{"formula": "Ag2 Ca1 O5 Sr2", "sg": "Immm", "xc": "r2SCAN+rVV10", "heat of formation [eV/atom]": -1.96}